Compound & Space group & System & Functional & Remark & Result \\
\hline
initially bare Si(100), with buckled dimers (p(2×2)), then modified (added F: 16.9 per nm²) & - & recoil ejection of F from the surface, kick along the outward normal to the F atom, which has 1 F-Si bond to the surface and is outermost, 1.18 nm² cell at 0 K, one trajectory after a recoil of 4.419 eV, the departing fragment being the kicked atoms with any ligands that hung on them, less any that have broken away & r²SCAN molecular dynamics & may be off, as the trajectory didn't conserve energy well & μ of the departing fragment within its integration spheres at 8.28 fs 0.00 Bohr magnetons; μ of the departing fragment within its integration spheres at 18.48 fs 0.00 Bohr magnetons; μ of the departing fragment within its integration spheres at 44.38 fs 0.00 Bohr magnetons; μ of the departing fragment within its integration spheres at 58.98 fs 0.05 Bohr magnetons; μ of the departing fragment within its integration spheres at 129.97 fs 0.05 Bohr magnetons; μ of the departing fragment within its integration spheres at 168.86 fs 0.07 Bohr magnetons \\
amorphous In-Ga mixed oxide with a molar In-to-Ga ratio of 2:1 & - & H atom (of a hydroxyl; nearest O at 1.026 and 1.51 Å; its O has Ga at 1.86 Å (which has 5 O), In at 2.16 Å (5 O)) at interstitial H (charge +1; as a hydroxyl; nearest metals In at 2.3 Å, Ga at 2.4 Å, Ga at 2.7 Å, In at 3.0 Å and In at 3.2 Å) & DFT-r2SCAN & such values missed their lab check, which had only other elements; a learned potential made the glass & ²H quadrupole coupling constant C_Q 0.143 MHz; ηQ 0.12 \\
cobalt at the coherent interface between Rh(111) and Ru(0001) & - & one impurity atom per 0.75 nm², near-coincidence match of 1:1 surface cells, in-plane rotation 0°, misfit accommodated by straining the ruthenium -0.6% and -0.6% & RPBE & the same calculation in r2SCAN missed its lab check; an idealized interface, with no sites tried inside the Ru; the conductor would break within itself first & ΔW_sep per solute atom (Rice-Wang), solute on the Rh fracture surface, negative for embrittlement -0.22 eV \\
bare ZrN(100) & - & ordered monolayer of the thiol C18H38S (R-SH → RS* + ½ H2, R = octadecyl), 4.77 molecules per nm², 1 per cell & BEEF-vdW on rev-vdW-DF2 geometries & this kind of calculation missed its lab check; such changes were mostly too negative & change in work function after coating (Δφ) 0.97 eV \\
MoSi₂ (molybdenum disilicide) & I4/mmm & vacancy-mediated migration of Pd, replacing silicon, with a silicon-site vacancy as its partner & RPBE on r²SCAN geometries & not checked against measurements; may not be converged with the cell's size & Eb(solute–vacancy), with Eb > 0 for attraction 0.09 eV \\
H₃PO₄ + Ge(OH)₃(NHGeF₃) → P(O)(OH)₂(OGeF₃) + Ge(OH)₃(NH₂) (in water) & - & in pure water, 1 M undissociated molecules, continuum solvation only & LC-ωPBE-D3(BJ)/SMD//B3LYP-D4 & checked against only a few measurements & free energy of reaction ΔGr (T = 25 °C) 22.8 kJ/mol \\
amorphous phase of InGaZnO₄ & - & reaction Ga-O + NH3 → Ga-NH2 + H-O of one molecule with one Ga-O bond, local environment of one typical 1.84 Å bond: 4 O around the attacked Ga, 2 Ga and 1 Zn around the leaving O, whose remaining bonds make 111° and 113° with that bond & r²SCAN+rVV10 & barely checked against measurements; a learned potential made the glass; other bonds change too; probably about 0.2 eV too low, to judge by coupled cluster on molecules; the search is unsure in glasses with a metal; the attacked bond doesn't fully break & transition-state energy relative to the gas-phase molecule and pristine glass 2.56 eV \\
Mg3CdTe4 & P-43m & Sn on Te's site, an ordered alloy, with the pure elements as reservoirs & r²SCAN+rVV10 with HSE06 band edges & not checked against measurements & formation energy (EF = Eg/2) 3.63 eV; energetically most favorable charge state, Fermi level halfway between VBM and CBM 0.00 e \\
V_O defect in the interface region of SiO₂ on GaN(11̄00) & - & 4.5 Å from interface 1 in a-SiO₂, coordinated by 2 Si & DFT-HSE06 & one site in one model; not converged with the cell's size; this method missed its lab check; includes rebonding & 1D configuration coordinate offset ΔQ, charge states +2/0 14.2 amu^½ Å \\
ZrSi₂ (zirconium disilicide) & Cmcm & freestanding nanowire (growth direction [001], diameter 0.84 nm), 12-atom Zr₄Si₈ repeat unit, axial transport at 300 K & RPBE on rescaled r²SCAN geometries & not checked against measurements & G_ball 2.83 G₀; Sharvin conductance per unit area 0.395 ×10¹⁵ S/m²; (G_bal/A)/(G_bal/A)_bulk 1.04; conductivity relative to bulk at the same constant relaxation time 0.462; majority-spin fraction of the ballistic conductance 52 % \\
fluorite ceria & - & vanadium on the Ce site & DFT-HSE06 & - & nearest-neighbour distance dNN of V (neighbour: O), charge +2 1.74 Å; off-center distance of the V dopant, charge state +2 0.02 Å; nearest-neighbour distance dNN of V (neighbour: O), charge +1 1.74 Å; off-center distance of the V dopant, charge state +1 0.00 Å; nearest-neighbour distance dNN of V (neighbour: O), charge -1 2.09 Å; off-center distance of the V dopant, charge state -1 0.30 Å \\
low-cristobalite SiO₂(101) with 4.9 single silanol groups per square nanometre & - & reaction O-WCl4* + NH3 → O-WCl3(NH2)* + HCl (co-reactant's ligand exchange; following O-H* + WCl5 → O-WCl4* + HCl; the grafted W is bonded to one O and one OH of the surface), surface supercell of 1.63 nm² & r²SCAN+rVV10 & - & ZPE contribution to the adsorption energy of the precursor state before reaction 0.13 eV; change in the reaction energy on including ZPE, for separated reactants going to separated products -0.09 eV \\